Calculated properties

## orthorhombic CuLaBaS₃ (Pnma, No. 62)
r²SCAN results
remark: without LO-TO splitting
maximum zone-center phonon frequency (no LO-TO splitting): 291 cm-1

## triclinic Nd₂As₄O₉ (P-1, No. 2)
r²SCAN results
remark: without LO-TO splitting
maximum zone-center phonon frequency (no LO-TO splitting): 836 cm-1

## cubic GaNiNb (F-43m, No. 216)
r²SCAN results
remark: without LO-TO splitting
maximum zone-center phonon frequency (no LO-TO splitting): 272 cm-1

## Cs3V2Br9 (P63/mmc)
r2SCAN+U+rVV10 results
remark: without LO-TO splitting
maximum zone-center phonon frequency (no LO-TO splitting): 280 cm-1